Calculated properties

| Formula | Symmetry | Case | Method | Remark | Result |
|---|---|---|---|---|---|
| (100)-oriented δ-ZnCl2 surface | - | top Zn atom (originally bonded to 4 Cl) carrying 2 CH3CN, 1.82 nm² surface cell | r2SCAN+rVV10 | a state may be metastable | Bader charge of the Zn atom 1.31 e; total ligand charge from Bader analysis 0.17 e; Zn atom outward displacement 1.19 Å; length of the shortest bond between Zn and a surface atom 2.27 Å; residual coordination number of the Zn atom to the surface 2 |
| tetragonal PbTiO3 | P4mm | Zn substitutional on Pb | r²SCAN | - | Bader charge on Zn for defect charge state q = 0 1.34 e |
| alpha-Al2O3 | - | Zn interstitial | r²SCAN | - | Bader charge on Zn for defect charge state q = +2 1.26 e; Bader charge on Zn for defect charge state q = 0 0.07 e; Bader charge on Zn for defect charge state q = -2 -1.20 e |
| ZrO2 | P42/nmc | Zn on Zr's site | r²SCAN | - | Bader charge on Zn for defect charge state q = +3 1.50 e; Bader charge on Zn for defect charge state q = 0 1.41 e; Bader charge on Zn for defect charge state q = -2 1.38 e |
| monoclinic Ga2O3 | - | Zn interstitial | r²SCAN | - | Bader charge on Zn for defect charge state q = +2 1.30 e |
| monoclinic gallium aluminum nitride GaAl7N8 | Cm | Zn substitutional on Al, atomically ordered alloy, substitution at the 2a Wyckoff site, 4 neighbouring N atoms, average site–N distance 1.90 Å | r²SCAN | - | Bader charge on Zn for defect charge state q = -1 1.09 e |
| fluorinated wurtzite ZnO(10-10), with 11.9 F per nm² | - | top Zn atom (originally bonded to 4 F and 1 O) carrying 2 PMe3, 1.34 nm² cell | r2SCAN+rVV10 | a state may be metastable; the surface is metastable, as it has a lower form | Bader charge of the Zn atom 1.04 e; total ligand charge from Bader analysis 0.63 e; Zn atom outward displacement 1.55 Å; length of the shortest bond between Zn and a surface atom 1.94 Å; residual coordination number of the Zn atom to the surface 2 |
| (110) ZnF2 | - | top Zn atom (originally bonded to 5 F) carrying 1 acac (the surface has 1 F fewer), 1.65 nm² surface cell | r2SCAN+rVV10 | - | Bader charge of the Zn atom 1.53 e; total ligand charge from Bader analysis -0.66 e; Zn atom outward displacement 0.18 Å; length of the shortest bond between Zn and a surface atom 2.05 Å; residual coordination number of the Zn atom to the surface 5 |
| monoclinic tungsten oxide WO3 | P21/c | Zn interstitial | r²SCAN | - | Bader charge on Zn for defect charge state q = +2 1.41 e |
| clean InP(001)-2×4 with mixed dimers | - | neutral Zn atom on In's site, 2.77 nm² cell | r2SCAN+rVV10 | - | Bader charge of the Zn atom (in the top atomic layer) 0.28 e; Bader charge of the Zn atom (in the second atomic layer (a fourfold site next to two cations)) 0.38 e; Bader charge of the Zn atom (in the second atomic layer (a threefold site next to one cation)) 0.47 e; Bader charge of the Zn atom (in the fourth atomic layer) 0.66 e; Bader charge of the Zn atom (in the sixth atomic layer) 0.69 e |
| unpassivated clean GaN(10-10) surface | - | reaction Zn (adatom) + Ga (top layer) → Zn (top layer) + Ga (adatom) (incorporation of an adatom), 1.32 nm² surface cell | r2SCAN+rVV10 | - | Bader charge of the Zn atom (as an adatom) 0.34 e; Bader charge of the Zn atom (in the top layer) 1.08 e |
| rhombohedral InSe | - | Zn interstitial | r2SCAN+rVV10 | - | Bader charge on Zn for defect charge state q = +2 0.88 e; Bader charge on Zn for defect charge state q = +1 0.72 e; Bader charge on Zn for defect charge state q = 0 0.51 e |
| cubic SrTiO3 | Pm-3m | Zn substitutional on Ti | r²SCAN | - | Bader charge on Zn for defect charge state q = 0 1.39 e; Bader charge on Zn for defect charge state q = -2 1.39 e |
| beta-Si3N4 | P63/m | Zn on Si's site | r²SCAN | - | Bader charge on Zn for defect charge state q = 0 1.23 e; Bader charge on Zn for defect charge state q = -1 1.21 e; Bader charge on Zn for defect charge state q = -2 1.19 e |
| monoclinic indium aluminum nitride InAl7N8 | Cm | Zn substitutional on In, ordered alloy | r²SCAN | - | Bader charge on Zn for defect charge state q = -1 1.08 e |
| rutile MgF2 | - | Zn interstitial | r²SCAN | the guest may have taken a host atom's site | Bader charge on Zn for defect charge state q = +2 1.49 e |
| orthorhombic hafnium zirconium oxide HfZrO4 | Cmmm | Zn substitutional on Hf | r²SCAN | this charge state isn't settled | Bader charge on Zn for defect charge state q = +1 1.41 e; Bader charge on Zn for defect charge state q = -2 1.41 e |
| rhombohedral lead zirconium titanium oxide Pb2ZrTiO6 | R3m | Zn interstitial | r²SCAN | - | Bader charge on Zn for defect charge state q = +2 1.18 e; Bader charge on Zn for defect charge state q = 0 0.95 e |
| monoclinic scandium aluminum nitride ScAl7N8 | Cm | Zn interstitial, ordered alloy | r²SCAN | - | Bader charge on Zn for defect charge state q = +2 0.96 e; Bader charge on Zn for defect charge state q = 0 -0.21 e; Bader charge on Zn for defect charge state q = -1 -0.64 e; Bader charge on Zn for defect charge state q = -2 -1.09 e |
| bare GaAs(111)A(2×2) slab | - | neutral Zn atom on Ga's site, 1.66 nm² surface cell | r2SCAN+rVV10 | a carrier lies partly on the slab's underside | Bader charge of the Zn atom (in the top atomic layer) 0.51 e; Bader charge of the Zn atom (in the third atomic layer) 0.54 e; Bader charge of the Zn atom (in the fifth atomic layer) 0.58 e |
| 2H-WS2 | P63/mmc | Zn interstitial | r2SCAN+rVV10 | - | Bader charge on Zn for defect charge state q = +2 1.08 e; Bader charge on Zn for defect charge state q = +1 0.91 e; Bader charge on Zn for defect charge state q = 0 0.75 e |
| orthorhombic Sb2Se3 | - | Zn substitutional on Sb, Wyckoff 4c, CN = 6 (Se), d_avg = 2.95 Å | r2SCAN+rVV10 | - | Bader charge on Zn for defect charge state q = +1 0.80 e; Bader charge on Zn for defect charge state q = -1 0.82 e |
| cubic calcium fluoride CaF2 | Fm-3m | Zn substitutional on Ca | r²SCAN | this charge state isn't settled | Bader charge on Zn for defect charge state q = +1 1.54 e |
| 3C-SiC | - | Zn substitutional on C | r²SCAN | this charge state isn't settled | Bader charge on Zn for defect charge state q = +2 -0.46 e; Bader charge on Zn for defect charge state q = +1 -0.65 e; Bader charge on Zn for defect charge state q = 0 -0.82 e |
| BN | F-43m | interstitial Zn | r²SCAN | may be far off, from a poor partition | Bader charge on Zn for defect charge state q = +2 1.16 e |
| cubic AlP | - | Zn substitutional on Al | r²SCAN | - | Bader charge on Zn for defect charge state q = -1 0.67 e |
| B-Ta2O5 | C2/c | Zn on Ta's site | r²SCAN | - | Bader charge on Zn for defect charge state q = +2 1.40 e; Bader charge on Zn for defect charge state q = +1 1.41 e; Bader charge on Zn for defect charge state q = -3 1.44 e |
| indium nitride InN | - | Zn substitutional on In | r²SCAN | - | Bader charge on Zn for defect charge state q = 0 1.14 e; Bader charge on Zn for defect charge state q = -1 1.12 e |
| orthorhombic Ta3N5 | - | Zn interstitial | r²SCAN | - | Bader charge on Zn for defect charge state q = +2 1.17 e |
| tetragonal BaTiO3 | P4mm | Zn interstitial | r²SCAN | the perfect host is probably unstable at 0 K | Bader charge on Zn for defect charge state q = +2 1.23 e |
| 2H-MoTe2 | P63/mmc | interstitial Zn | r2SCAN+rVV10 | - | Bader charge on Zn for defect charge state q = +2 0.63 e; Bader charge on Zn for defect charge state q = +1 0.50 e; Bader charge on Zn for defect charge state q = 0 0.37 e |
| Ge | - | substitutional Zn | r²SCAN | - | Bader charge on Zn for defect charge state q = -1 0.22 e; Bader charge on Zn for defect charge state q = -2 0.21 e |